Simulation summary

Crystal & Space group & Theory & Mean atomic volume [Å³ per atom] \\
\hline
HfTi2O6 & #62 & HSE06 hybrid DFT & 10.4 \\